Computed values

r²SCAN+rVV10 predicts that CHF3 adsorbed on hydroxylated monoclinic HfO2(-111), with 2.3 terminal OH, 2.3 bridging OH and 2.3 H2O per nm² (coverage 0.76 per nm², intact) has a surface deformation energy of 0.05 eV, a ΔE_def of the adsorbate of 0.04 eV, an adsorbate-surface interaction energy E_int at the adsorbed geometry of -0.69 eV, an adsorption energy contribution from nonlocal vdW correlation of -0.23 eV, a zero-point vibrational energy difference upon adsorption of 0.02 eV and a maximum harmonic frequency of the adsorbate of 3176 cm^-1.

r²SCAN+rVV10 gives NMe3 adsorbed on hydroxylated monoclinic ZrO2(-111), with 4.5 bridging OH per nm² (coverage 0.75 × 10¹⁴ cm⁻², molecular state) a surface deformation energy of 0.27 eV, a ΔE_def of the adsorbate of 0.05 eV, an adsorbate-surface interaction energy E_int at the adsorbed geometry of -1.47 eV and an adsorption energy contribution from nonlocal vdW correlation of -0.41 eV.

r²SCAN+rVV10 predicts that acetone adsorbed on α-cristobalite SiO2(101) with 2.4 OSiMe3 and 2.4 OH per nm² (coverage 0.61 × 10¹⁴ cm⁻², molecular state) (remark: distant slab atoms move, so it may depend on the cell's size; one of several forms of this termination; at best metastable, as a reacted form is lower in r2SCAN+rVV10) has a surface deformation energy of 0.21 eV, a ΔE_def of the adsorbate of 0.03 eV, an adsorbate-surface interaction energy E_int at the adsorbed geometry of -0.92 eV and an adsorption energy contribution from nonlocal vdW correlation of -0.34 eV.

r²SCAN+rVV10 gives EtOH adsorbed on amorphous Si2N2O with 1.7 NH2, 3.4 OH and 3.4 NH per nm² (coverage 0.85 per nm², intact) (remark: one small patch, and a learned potential made the glass; the surface is metastable, as it has a lower form) a surface deformation energy of 0.15 eV, a ΔE_def of the adsorbate of 0.02 eV, an adsorbate-surface interaction energy E_int at the adsorbed geometry of -1.12 eV and an adsorption energy contribution from nonlocal vdW correlation of -0.20 eV.

r²SCAN+rVV10 gives adsorbed B₂H₆ on an isolated S-deficient MoS₂ monolayer, one out of every 16 upper-face S atoms being absent (coverage 0.72 × 10¹⁴ cm⁻², molecular state) a surface deformation energy of 0.00 eV, a ΔE_def of the adsorbate of 0.00 eV, an adsorbate-surface interaction energy E_int at the adsorbed geometry of -0.26 eV and an adsorption energy contribution from nonlocal vdW correlation of -0.19 eV.

r²SCAN+rVV10 gives Sn(NMe2)4 adsorbed on Si(110), with one H on each top Si atom (coverage 0.80 per nm², intact) a surface deformation energy of 0.01 eV, a ΔE_def of the adsorbate of 0.15 eV, an adsorbate-surface interaction energy E_int at the adsorbed geometry of -0.70 eV and an adsorption energy contribution from nonlocal vdW correlation of -0.51 eV.

r²SCAN+rVV10 predicts that H₂O/Al(111), clean surface (coverage 0.91 × 10¹⁴ cm⁻², molecular state) has a surface deformation energy of 0.05 eV, a ΔE_def of the adsorbate of 0.01 eV, an adsorbate-surface interaction energy E_int at the adsorbed geometry of -0.48 eV, an adsorption energy contribution from nonlocal vdW correlation of -0.10 eV, a zero-point vibrational energy difference upon adsorption of 0.07 eV and a maximum harmonic frequency of the adsorbate of 3714 cm^-1.

r²SCAN+rVV10 predicts that H₂O adsorbed on a fluorinated α-Al₂O₃(11̄02) surface bearing 8.2 terminal F/nm² and 8.2 bridging F/nm² (coverage 0.82 × 10¹⁴ cm⁻², molecular state) (remark: the surface is metastable, as it has a lower form; a bond of the surface opens) has a surface deformation energy of 0.98 eV, a ΔE_def of the adsorbate of 0.06 eV, an adsorbate-surface interaction energy E_int at the adsorbed geometry of -3.00 eV, an adsorption energy contribution from nonlocal vdW correlation of -0.09 eV, a zero-point vibrational energy difference upon adsorption of 0.13 eV and a maximum harmonic frequency of the adsorbate of 3747 cm^-1.

r²SCAN+rVV10 predicts that NMe3 adsorbed on Si0.5Ge0.5(100)-(2×1), with one H on each dimer atom (coverage 0.82 × 10¹⁴ cm⁻², molecular state) (remark: one random arrangement of the alloy) has a surface deformation energy of 0.01 eV, a ΔE_def of the adsorbate of 0.00 eV, an adsorbate-surface interaction energy E_int at the adsorbed geometry of -0.30 eV and an adsorption energy contribution from nonlocal vdW correlation of -0.19 eV.

r²SCAN+rVV10 gives SiH₃/Ir(111), clean surface (coverage 0.98 × 10¹⁴ cm⁻², molecular state) (remark: at best metastable, as a reacted form is lower in r2SCAN+rVV10) a surface deformation energy of 0.05 eV, a ΔE_def of the adsorbate of 0.04 eV, an adsorbate-surface interaction energy E_int at the adsorbed geometry of -2.96 eV, an adsorption energy contribution from nonlocal vdW correlation of -0.24 eV, a zero-point vibrational energy difference upon adsorption of 0.09 eV and a maximum harmonic frequency of the adsorbate of 2163 cm^-1.

r²SCAN+rVV10 gives N₂/Cu(111), clean surface (coverage 1.14 × 10¹⁴ cm⁻², molecular state) a surface deformation energy of 0.06 eV, a ΔE_def of the adsorbate of 0.01 eV, an adsorbate-surface interaction energy E_int at the adsorbed geometry of -0.19 eV, an adsorption energy contribution from nonlocal vdW correlation of -0.14 eV, a zero-point vibrational energy difference upon adsorption of 0.04 eV and a maximum harmonic frequency of the adsorbate of 2300 cm^-1.

r²SCAN+rVV10 gives BuSH adsorbed on bare θ-TaN(0001), ending in Ta (coverage 1.12 per nm², intact) (remark: the surface is metastable, as it has a lower form; at best metastable, as a reacted form is lower in r2SCAN+rVV10) a surface deformation energy of 0.08 eV, a ΔE_def of the adsorbate of 0.13 eV, an adsorbate-surface interaction energy E_int at the adsorbed geometry of -2.80 eV and an adsorption energy contribution from nonlocal vdW correlation of -0.55 eV.

r²SCAN+rVV10 predicts that HfCl₄ on the rutile GeO₂ (110) surface, bare (coverage 0.93 × 10¹⁴ cm⁻², molecular state) has a surface deformation energy of 2.09 eV, a ΔE_def of the adsorbate of 3.30 eV, an adsorbate-surface interaction energy E_int at the adsorbed geometry of -7.70 eV, an adsorption energy contribution from nonlocal vdW correlation of -0.68 eV, a zero-point vibrational energy difference upon adsorption of 0.04 eV and a maximum harmonic frequency of the adsorbate of 371 cm^-1.

r²SCAN+rVV10 gives H₂O on Ge(100)(2×1) with a single OH and a single H on each dimer, the OH groups aligned on one side of the row (coverage 0.78 × 10¹⁴ cm⁻², molecular state) a surface deformation energy of 0.08 eV, a ΔE_def of the adsorbate of 0.02 eV, an adsorbate-surface interaction energy E_int at the adsorbed geometry of -0.81 eV, an adsorption energy contribution from nonlocal vdW correlation of -0.11 eV, a zero-point vibrational energy difference upon adsorption of 0.09 eV and a maximum harmonic frequency of the adsorbate of 3850 cm^-1.

r²SCAN+rVV10 gives SiCl4 adsorbed on fluorinated rutile TiO2(110), with 5.2 terminal F and 5.2 bridging F per nm² (coverage 0.87 per nm², intact) (remark: the surface is metastable, as it has a lower form) a surface deformation energy of 0.01 eV, a ΔE_def of the adsorbate of 0.00 eV, an adsorbate-surface interaction energy E_int at the adsorbed geometry of -0.39 eV, an adsorption energy contribution from nonlocal vdW correlation of -0.30 eV, a zero-point vibrational energy difference upon adsorption of 0.01 eV and a maximum harmonic frequency of the adsorbate of 619 cm^-1.

r²SCAN+rVV10 gives O2 adsorbed on a free monolayer of WS2 (coverage 0.72 per nm², intact) a surface deformation energy of 0.00 eV, a ΔE_def of the adsorbate of 0.00 eV, an adsorbate-surface interaction energy E_int at the adsorbed geometry of -0.11 eV, an adsorption energy contribution from nonlocal vdW correlation of -0.08 eV, a zero-point vibrational energy difference upon adsorption of 0.01 eV and a maximum harmonic frequency of the adsorbate of 1621 cm^-1.

r²SCAN+rVV10 predicts that TiCl4 adsorbed on TiN(111), with a full layer of O in the places of the next N (coverage 1.08 per nm², intact) (remark: an idealized termination) has a surface deformation energy of 0.00 eV, a ΔE_def of the adsorbate of 0.00 eV, an adsorbate-surface interaction energy E_int at the adsorbed geometry of -0.45 eV, an adsorption energy contribution from nonlocal vdW correlation of -0.36 eV, a zero-point vibrational energy difference upon adsorption of 0.01 eV and a maximum harmonic frequency of the adsorbate of 504 cm^-1.

r²SCAN+rVV10 predicts that CO on bare alpha-MoO₃(010) (coverage 0.77 × 10¹⁴ cm⁻², molecular state) (remark: electrons probably enter the slab's conduction band, so it's sensitive to the cell and method; at best metastable, as a reacted form is lower in r2SCAN+rVV10; a bond of the surface opens) has a surface deformation energy of 4.70 eV, a ΔE_def of the adsorbate of 0.01 eV, an adsorbate-surface interaction energy E_int at the adsorbed geometry of -4.94 eV, an adsorption energy contribution from nonlocal vdW correlation of -0.10 eV, a zero-point vibrational energy difference upon adsorption of 0.14 eV and a maximum harmonic frequency of the adsorbate of 2405 cm^-1.

r²SCAN+rVV10 predicts that SiMe3(OH) adsorbed on Ru(0001), with a quarter layer of O in hcp hollows (2×2) (coverage 0.99 × 10¹⁴ cm⁻², molecular state) has a surface deformation energy of 0.05 eV, a ΔE_def of the adsorbate of 0.08 eV, an adsorbate-surface interaction energy E_int at the adsorbed geometry of -1.46 eV and an adsorption energy contribution from nonlocal vdW correlation of -0.48 eV.

r²SCAN+rVV10 gives WF6 adsorbed on fluorinated bixbyite Y2O3(111), with 3.1 bridging F per nm² (coverage 0.52 per nm², intact) a surface deformation energy of 1.63 eV, a ΔE_def of the adsorbate of 3.41 eV, an adsorbate-surface interaction energy E_int at the adsorbed geometry of -7.90 eV and an adsorption energy contribution from nonlocal vdW correlation of -0.43 eV.

r²SCAN+rVV10 predicts that InCp adsorbed on bare β-Ga2O3(010) (coverage 0.73 × 10¹⁴ cm⁻², molecular state) (remark: partly dissociated, with a bond stretched by over 18%; the surface is metastable, as it has a lower form) has a surface deformation energy of 1.61 eV, a ΔE_def of the adsorbate of 2.46 eV, an adsorbate-surface interaction energy E_int at the adsorbed geometry of -6.52 eV and an adsorption energy contribution from nonlocal vdW correlation of -0.49 eV.

r²SCAN+rVV10 gives BCl₃ adsorbed on monolayer WSe₂ (freestanding) (coverage 0.66 × 10¹⁴ cm⁻², molecular state) a surface deformation energy of 0.00 eV, a ΔE_def of the adsorbate of 0.00 eV, an adsorbate-surface interaction energy E_int at the adsorbed geometry of -0.36 eV, an adsorption energy contribution from nonlocal vdW correlation of -0.27 eV, a zero-point vibrational energy difference upon adsorption of 0.01 eV and a maximum harmonic frequency of the adsorbate of 941 cm^-1.

r²SCAN+rVV10 gives RuCp2 adsorbed on hydroxylated wurtzite ZnO(10-10), with 3.0 terminal OH, 3.0 bridging OH and 3.0 H2O per nm² (coverage 0.75 × 10¹⁴ cm⁻², molecular state) a surface deformation energy of 0.05 eV, a ΔE_def of the adsorbate of 0.02 eV, an adsorbate-surface interaction energy E_int at the adsorbed geometry of -0.81 eV and an adsorption energy contribution from nonlocal vdW correlation of -0.47 eV.

r²SCAN+rVV10 gives CHF₃ on hydroxylated rutile SnO₂(110) (4.7 terminal OH, 4.7 bridging OH per nm²) (coverage 0.78 × 10¹⁴ cm⁻², molecular state) a surface deformation energy of 0.04 eV, a ΔE_def of the adsorbate of 0.01 eV, an adsorbate-surface interaction energy E_int at the adsorbed geometry of -0.38 eV, an adsorption energy contribution from nonlocal vdW correlation of -0.17 eV, a zero-point vibrational energy difference upon adsorption of 0.02 eV and a maximum harmonic frequency of the adsorbate of 3153 cm^-1.